1. TiCu2Au2 (C2/m, No. 12): DFT-r2SCAN calculated band gap with SOC 0.00 eV
2. Sc5MgPt6 (Immm, No. 71): DFT-r2SCAN shortest Sc–Pt bond length 2.80 angstrom, shortest Mg–Pt bond length 2.86 angstrom